RPBE on r²SCAN geometries run on tantalum carbide (space group Fm-3m), Pd impurity, rich limits set by the pure elements or spontaneous vacancies, ignoring other compounds (remark: the same calculation in r2SCAN missed its lab check) finished: equilibrium activation energy Q for diffusion via C vacancies in the Ta-rich limit, measured from its lowest-energy site = 2.93 eV, equilibrium activation energy for diffusion by the C vacancy mechanism, relative to its most stable site (C-rich limit) = 4.02 eV
r²SCAN+rVV10//rev-vdW-DF2 run on the reaction HfCpN* + H* → HfN* + CpH* on Hf/N-terminated HfN(100) (remark: this method puts whole depositions too far uphill) finished: ΔE_rxn (species adsorbed separately) = 1.21 eV
B3LYP-D4/C-PCM run on second intermediate in the aqueous cleavage of the Si-Ge bond of Si(OH)-Ge at a corner of a ten-atom cage cut from silicon and capped with H, as on a (111) face, with Si elsewhere (a cluster model of SiGe) by F⁻, 3 further explicit waters, etchant at 1 mol/L, associative path; at this point: with the bond broken and a new group on the center finished: length of the Si–Ge bond to the leaving group = 3.107 Å, Si–F distance to the incoming group = 1.685 Å, angle subtended at the central atom by the added group and the leaving group = 175 °
PBE0-D3(BJ)/SMD//B3LYP-D4 run on germanium Ge-Ge bond oxidation (aqueous, oxidizer HOCl, cluster model GeH2(GeH3)-GeH3), 3 further explicit waters, etchant at 1 mol/L, one-step oxidation (remark: this method missed its lab check; the change with temperature is unreliable; B3LYP-D4 and ωB97M-V disagree, so the saddle may be misplaced; only the oxidant's O transfer was searched, and its Cl transfer may be much faster; ωB97M-V's barriers for Ge and SiGe are far above those from measured etch rates) finished: log10 k (Eyring, per bond, k in s⁻¹, 80 °C, 1 M etchant) = -5.8
r2SCAN meta-GGA run on Nb4N3 (space group I4/mmm), In diffusing by the vacancy mechanism, on Nb's site, paired with a vacancy of Nb finished: net atomic charge of In from Bader analysis, lowest-energy state = 0.17 e, local magnetic moment on In in the most stable configuration = 0 μB, relaxation volume in the lowest-energy state = -0.3 Å3, d_min(In-N) in the lowest-energy configuration = 2.73 Å, d_min(In-Nb) in the lowest-energy configuration = 2.80 Å
ωB97M-V/SMD//B3LYP-D4 run on aqueous oxidation of the Si-Si bond of SiF3-SiH2PH2 (a cluster model of phosphorus-doped silicon) by HO2⁻, 3 further explicit waters, etchant at 1 mol/L, multistep oxidation (remark: this method missed its lab check; the change with temperature is unreliable) finished: maximum Gibbs energy rise from the reactants or any minimum to a later transition state at 80 °C = 36.6 kJ/mol, log10 k (Eyring, per bond, k in s⁻¹, 80 °C, 1 M etchant) = 7.5
r2SCAN meta-GGA run on heavily doped InP (F-43m) with 1.56% substitution of In by Tl ([Tl] = 3.1×10²⁰ cm⁻³), periodic array of neutral dopants, at the undoped r2SCAN+rVV10 lattice (remark: not checked against measurements) finished: mean linear eigenstrain of the cell = 0.034 %, solute lattice expansion coefficient (linear strain per solute number density) = 1.11 Å3, calculated energy gap change attributable purely to doping-induced lattice strain = -0.006 eV
r2SCAN meta-GGA run on α-quartz SiO2 (space group P3221), Mg on Si's site next to a vacancy of O, net spin 1 μB at charge +1 and 0 μB at charge 0 (remark: such values missed their lab check) finished: emission FWHM at 0 K for electron capture in charge state +1 = 0.56 eV
PBEsol (partly with r²SCAN force constants) + T-matrix and Boltzmann transport run on argutite (germanium dioxide), B_i, charge +3, no free-carrier scattering, 1e20 defects/cm³, 300 K, relaxation-time approximation (remark: the same calculation in r2SCAN missed its lab check on dopants that give free carriers; the defect's scattering is probably a little low) finished: phonon frequency f_50 at 50% of the accumulated κ_ph = 3.3 THz, phonon mean free path (MFP) at which cumulative κ reaches 50% of the total = 54 nm
HSE06 hybrid DFT run on bixbyite indium oxide (space group Ia-3), vanadium at the In position, charge 0, spin 1, on the In site with 6 O at a mean 2.19 Å, about C2 symmetry, nucleus: V with 6 O at 2.02 to 2.15 Å, part of the defect and with the most spin (remark: not checked against measurements) finished: ⁵¹V nuclear quadrupole coupling constant (NQCC) = 6.54 MHz, η = 0.64
PW6B95-D3(BJ)//ωB97X-D3(BJ) (ωB97X-V for some structures) run on reactant complex of the gas-phase ligand exchange Mo(N(CH3)2)4 + AlCl3 → Mo(N(CH3)2)3Cl + Al(N(CH3)2)Cl2, singlet (remark: not checked against measurements; spin-contaminated) finished: ΔH(298 K) relative to separated reactants = -194.9 kJ/mol
PBE0-D3(BJ)/SMD//B3LYP-D4 with 12 explicit outer waters run on the aqueous equilibrium [Sn(C2H9N2)(OH)(H2O)2]²⁺ + C2H8N2 ⇌ [Sn(C2H8N2)(C2H9N2)(OH)]²⁺ + 2 H2O, ligand, in any protonation state: ethylenediamine (remark: the same calculation in ωB97M-V/SMD missed its lab check; the method's mean absolute error on like measurements is 3.3 log units; a structure keeps a stray imaginary mode) finished: common logarithm of the equilibrium binding constant at 25 °C = 7.3
r²SCAN+rVV10 run on a single Co adatom on Ir(111) with a quarter monolayer of C (remark: not checked against measurements; the search for paths was incomplete; a lower route may have been missed; the added element's arrangement is assumed) finished: lowest-barrier direction's hop activation energy = 1.379 eV
r2SCAN meta-GGA run on magnesium oxide (space group Fm-3m), Ti_Mg-V_Mg associate, in its lowest form at each charge (remark: not checked against measurements) finished: charge-state -2 relaxation volume, Fermi level pinned to the valence band edge = 7.6 Å3, relaxation volume of the defect with charge -2, electron chemical potential at the CBM = -12.0 Å3
PBEsol on HSE06 geometries run on monoclinic hafnium oxide, Al_Hf-Al_Hf associate, charge -1, spin 1/2, about C1 symmetry, nucleus: O with 1 Al at 1.92 Å and 1 Hf at 2.18 Å, with the most spin (remark: this charge is never the stable one) finished: ¹⁷O isotropic hyperfine coupling constant = -36.5 MHz, ¹⁷O dipolar hyperfine coupling T (A∥ = a_iso + 2T) = -89.4 MHz, ¹⁷O quadrupolar coupling constant C_Q = -9.32 MHz, ∫(ρ↑ − ρ↓) dV over the atom's Voronoi cell = 0.594 electrons
PBEsol ΔSCF on r²SCAN+rVV10 geometries run on bare W(110), surface W atom (bonded to H and 10 W, and to Si of the adsorbate; level with the adsorbate-free surface's top heavy atom; one of 4 alike) beside intact adsorbed Si2H6, coverage 0.88 per nm² (remark: its lab check passed, but had no case like this; partly dissociated, with a bond stretched by over 18%; at best metastable, as a reacted form is lower) finished: W 4f7/2 binding energy (referenced to the Fermi level, calibrated to one measured line) = 31.08 eV, tungsten 4f7/2 core-electron binding energy shift (ΔCEBE) from the same level in the substrate = -0.32 eV